First-principles data

According to HISS+SOC, In8TeS2Se5 in P3m1 has a calculated widest gap near the Fermi level of 0.866 eV and a calculated gap between filled and empty levels of 0.866 eV. According to DFT (LDA), the (11-20) face of rhombohedral BaMgAuAg in R3m (9.5 Å film) (remark: doubtful: it includes the strain energy of another functional's geometry) has a surface energy of 1.0 J/m2. According to DFT-r2SCAN, the (110) face of cubic WRuGe2 in Fm-3m (8.6 Å film) has a density of states within about 0.2 eV of the Fermi level of 0.800 states/eV per atom. At the optB88-vdW level, the point defect As_Si⁰ (site 1 of 2) in tetragonal La8Si5As in I-4 (28-atom cell) shows a density of states within about 0.4 eV of the Fermi level of 0.713 states/eV per atom. According to HSEsol, Sc4Rh2NiGa in R-3m has a density of states within about 0.2 eV of the Fermi level of 0.434 states/eV per atom. At the r²SCAN+SOC level, the point defect Vac_Ag⁰ (site 1 of 4) in monoclinic Sr3Ag8Sn in Cm (36-atom cell, from the pure elements) (remark: doubtful: it includes the strain energy of another functional's geometry) shows a formation energy of 0.1 eV. At the r²SCAN+SOC level, the point defect Vac_Al⁰ (14-fold site) in orthorhombic Ru2PtAl3 in Cmmm (24-atom cell) shows a density of states within about 0.4 eV of the Fermi level of 0.595 states/eV per atom. At the DFT (LDA) level, the (010) surface of MgZn3SeTe3 in Cm (8.5 Å film) shows an ionization energy of 5.7 eV. At the r²SCAN+rVV10 level, vanadium on the platinum site in trigonal ZrPtS3Te in P3m1 (1 in 4) shows a net spin moment of the cell of 0.965 μB and a largest spin moment on one atom of 1.341 μB. According to EAM (force field), rhombohedral Fe2Co2Ni in R3m has a bulk modulus of 153 GPa. According to MS0, orthorhombic Sr8Sn4PO15 in Cmm2 has a largest spin moment on one atom of 0.350 μB. According to DFT (LDA), the (101) face of tetragonal MgIn2Se4 in I-42m (20.7 Å film) has an electron affinity of 5.3 eV. At the DFT-PBEsol level, the point defect Y_W (14-fold site) in A15 W (1 in 32) (remark: doubtful) shows a substitution energy of 2.6 eV. According to DFT-PBEsol, the point defect Sc_i⁰ in monoclinic Y6ScAlN8 in P2/m (32-atom cell) has a calculated widest gap near the Fermi level of 0.278 eV and a calculated gap between filled and empty levels of 0.000 eV. At the DFT (LDA) level, the point defect Vac_Sn⁰ (site 5 of 5) in monoclinic ordered Sn0.5Ge0.4Si0.1 in Cm (30-atom cell) shows a density of states within about 0.4 eV of the Fermi level of 0.278 states/eV per atom. According to DFT-PBEsol, Fe2S3N in Pm has a mean distance from N to its nearest neighbour of 1.784 Å and a mean distance from S to its nearest neighbour of 1.991 Å. According to mBJ, orthorhombic HgS in Pnma has a mean electron effective mass of 0.60 m_e. As measured, HgS (zinc blende, F-43m) has an electron mass of 0.05 m_e. According to DFT-PBEsol, the point defect Cd_i⁰ in monoclinic Cs2CaCd2Te4 in C2/m (36-atom cell, from the pure elements) (remark: doubtful: it relaxed to a cell whose proportions differ from the given one's by over 8%) has a formation energy of 1.4 eV. According to MACE-MPA-0 (machine-learned potential), tetragonal AgCuTeO in P4/nmm has a formation energy of -0.3 eV/atom. According to DFT-r2SCAN, the (110) face of tetragonal SnS2 in I-42d (10.1 Å film) has an electron affinity of 4.8 eV. As measured, SnS2 (P-3m1) has an electron affinity of 4.16 eV (single crystal, 300 K, slight surface contamination, possible band bending, XPS and IPES). At the DFT-r2SCAN level, a (110) thin film of SrZrPt2 (about 10 Å thick (on the ordered crystal's own axes)) shows a calculated band gap of 0.0 eV. According to HSE12s, the (10-11) face of hexagonal FeGe in P6/mmm (10.6 Å film) has a density of states within about 0.2 eV of the Fermi level of 0.287 states/eV per atom, a spin polarisation near the Fermi level of 3.37 % and a largest spin moment on one atom of 3.034 μB. According to DFT-r2SCAN, monoclinic Sr2VN3 in C2/c has a volume of 16 Å³/atom. According to vdW-DF3-opt1, the point defect Au_Si in hexagonal WSi2 (1 in 18) (remark: doubtful: it includes the strain energy of another functional's geometry) has a substitution energy of 1.2 eV. At the DFT (LDA) level, a neutral Si vacancy (site 2 of 2) in NpSi3 in P4/mmm (32-atom cell, Si-rich) (remark: doubtful: it includes the strain energy of another functional's geometry) shows a formation energy of 2.1 eV. According to DFT-r2SCAN, the point defect H_i⁰ in trigonal ordered WS1.5Se0.5 in P3m1 (24-atom cell) (remark: doubtful) has a calculated widest gap near the Fermi level of 0.665 eV. At the DFT-PBEsol level, the point defect Vac_Ir⁰ in tetragonal TiIr2Cu in P4/mmm (32-atom cell) shows a density of states within about 0.4 eV of the Fermi level of 0.686 states/eV per atom. According to DFT-r2SCAN, Ta2O5 in Pmmn has a calculated widest gap near the Fermi level of 2.755 eV and a calculated gap between filled and empty levels of 2.755 eV. Experiment gives Ta2O5 (phase not stated) a band gap of 4.2 eV (300 K). According to DFT-r2SCAN, FrPbSb in C2/m has a density of states within about 0.2 eV of the Fermi level of 0.142 states/eV per atom. According to DFT-r2SCAN, Ir substituting for Co (next to 7 Si) in Ru3Co5Si8 in R3 (1 in 10) (remark: doubtful: it includes the strain energy of another functional's geometry) has a substitution energy of -0.2 eV. At the DFT-r2SCAN level, the point defect As_S⁰ in a sheet of SiAsS (36-atom cell) shows an ionization energy of 5.8 eV. According to DFT-HSE06, the (010) face of laurionite-type SrHOI (8.4 Å film) has a surface energy of 0.4 J/m2.